Simulation summary

monoclinic Sr2IrO5 [P2_1/c], transition: Néel | HSE06 fit to orders | HSE06 Weiss constant from a fit to ordered spin states: -63 K
hexagonal Zn4FeScO7 [P6_3/mmc], transition: Néel | HSE06 fit to orders | HSE06 Weiss constant from a fit to ordered spin states: -1241 K
orthorhombic Fe3GaO4F4 [Pmc2_1], transition: Néel | HSE06 fit to orders | HSE06 Weiss constant from a fit to ordered spin states: -743 K